1. BAs (F-43m), isotropic in-plane tensile strain, (100) orientation, out-of-plane lattice spacing optimized: r2SCAN meta-GGA mean in-plane true stress (at 24% biaxial strain) 30.1 GPa, mean in-plane true stress (at 26% biaxial strain) 30.0 GPa, mean in-plane true stress (at 28% biaxial strain) 29.3 GPa
2. ZrN (Fm-3m), in biaxial tension in (110), equal strains in the plane, free along its normal: RPBE (remark: past the first instability in r2SCAN) mean in-plane true stress (at 10% biaxial strain) 33.0 GPa, mean in-plane true stress (at 12% biaxial strain) 36.8 GPa, mean in-plane true stress (at 14% biaxial strain) 39.8 GPa, mean in-plane true stress (at 16% biaxial strain) 42.1 GPa, mean in-plane true stress (at 18% biaxial strain) 43.8 GPa, mean in-plane true stress (at 20% biaxial strain) 44.8 GPa
3. TaAl3 (I4/mmm), D022 structure, in biaxial tension in (100), equal strains in the plane, free along its normal: r2SCAN meta-GGA (remark: past the first instability in r2SCAN) mean in-plane true stress (at 9% biaxial strain) 16.4 GPa, mean in-plane true stress (at 10% biaxial strain) 16.7 GPa, mean in-plane true stress (at 11% biaxial strain) 16.2 GPa, mean in-plane true stress (at 12% biaxial strain) 13.6 GPa
4. Al3Nb (I4/mmm), D0_22 structure, biaxial tension in (110) with ε₁₁ = ε₂₂, σ₃₃ = 0 along the plane normal: r2SCAN meta-GGA mean in-plane true stress (at 12% biaxial strain) 23.1 GPa